Computed values

| formula | symmetry | functional | remark | maximum zone-center phonon frequency (no LO-TO splitting) [cm⁻¹] |
|---|---|---|---|---|
| ordered HgS0.6Se0.4 | #119 | r²SCAN | without LO-TO splitting | 257 |